compound & symmetry & case & method & remark & result & measured \\
\hline
InGaAlP₃ & P3m1 & +1% biaxial strain in the (0001) plane & PET-OMat-S (machine-learned potential) & - & volume 23.0 Å³ per atom & - \\
silica & Ama2 & - & rSCAN & - & theoretical band gap 6.30 eV & SiO2 (amorphous, fused silica): band gap 9.0 eV (298 K) \\
Ga₂PI & P3m1 & - & r²SCAN & - & theoretical smallest direct gap 0.604 eV & - \\
CrMnTe₂ & R3m & - & GGA-PBEsol & doubtful: the average over energy may be far from the value at the Fermi level itself, and can even change the other way & spin polarisation near the Fermi level 90.72 % & - \\
SnS & - & sheet, on the lattice of SnSe & SCAN & - & theoretical band gap 1.67 eV & - \\
cuprite (cuprous oxide) & - & -1.2% biaxial strain in the (110) plane & PBE0 & - & theoretical band gap 2.85 eV & unstrained Cu2O (cuprite, Pn-3m): band gap 2.1 eV \\
C & Ia-3 & +2.4% biaxial strain in the (110) plane, other dimensions held & GGA-PBEsol & - & hole mass (harmonic mean over directions) 0.496 m_e; energy relative to the unstrained cell 21.48 meV/atom; mean in-plane stress, positive in tension 24.92 GPa & unstrained C (diamond, Fd-3m): hole mass 0.75 m_e (Hall effective mass) \\
lanthanum trihydride & Fm-3m & +1% uniaxial strain along [110], other dimensions held & MACE-MPA-0 (machine-learned potential) & - & lowest optical phonon at the zone centre (negative if imaginary) 352.5 cm⁻¹ & - \\
ScTeCl & - & sheet, +3.6% uniaxial strain in its plane, at right angles to a shortest lattice vector, other dimensions held & r²SCAN & - & lowest optical phonon at the zone centre (negative if imaginary) 30.93 cm⁻¹ & - \\
SnPb₅Si₂ & Cm & - & GGA-PBEsol & - & density of states within about 0.2 eV of the Fermi level 0.255 states/eV per atom & - \\
ScTaCl₈ & P2 & - & GGA-PBE & - & theoretical smallest direct gap 2.059 eV & - \\
ordered InP₀.₂₅Sb₀.₇₅ & P3m1 & -0.8% biaxial strain in the (0001) plane & GGA-PBEsol & - & density of states within about 0.2 eV of the Fermi level 0.054 states/eV per atom; energy relative to the unstrained cell 1.260 meV/atom; mean in-plane stress, positive in tension -0.789 GPa & - \\
MgZnSe2 & P3m1 & - & DFT-LDA & - & formation energy -0.90 eV per atom & - \\
ordered Hf₀.₅Zr₀.₅O₂ & Pc & +1.6% biaxial strain in the (001) plane & DFT-LDA & - & theoretical smallest direct gap 3.969 eV & - \\
PtPd5Si3 & Amm2 & - & GGA-PBE & - & volume 14.5 Å³ per atom & - \\
AuCl & - & sheet & HSE & - & electron affinity 3.10 eV & - \\